DFT results

We ran DFT (r2SCAN) on BiRu2LaO6 [R32] and found that its near-Fermi-level density of states (DOS, window half-width ≈ 0.2 eV) is 0.430 states/eV per atom, its spin polarization ratio near the Fermi energy is -99.35 % and its maximum local spin moment is 0.769 Bohr magnetons.
We ran DFT (LDA) on ordered Ge1.5Si1.5N4 [C2] (applied [010]–[001] shear of +1.5%) and found that its ⟨dNN⟩ is 1.751 Å, its shortest center-to-vertex distance in the N coordination polyhedron is 1.718 Å and its distance from N to its farthest first-shell neighbor is 1.854 Å.
When W2ZnCdO8 [P2] (+1.6% biaxial strain in (100), no Poisson relaxation) is calculated with PBE0, the computed minimum direct energy gap is 5.043 eV.
We ran DFT-PBEsol on WSiC2 [P3m1] (-2.4% biaxial strain in the (10-10) plane) and found that its near-Fermi-level density of states (DOS, window half-width ≈ 0.2 eV) is 0.356 states/eV per atom.